* methylated amorphous SiO2 (a model of SiOCH), with 2.8 Si-CH3 and 1.4 OH per nm², N2H4 adsorbed on a full inhibitor layer of acetic acid (bound by AcOH + OH* → C2H3O2* + H2O; 0.7 per nm²), 1.45 nm² cell: transition-state theory on rev-vdW-DF2//r²SCAN+rVV10 (remark: r2SCAN+rVV10 missed its lab check on layers' densities and losses; one patch of a glass that a learned potential made; the slab may have a lower form) log10 of the rate constant for non-dissociative desorption in s⁻¹ at 150 °C 12.4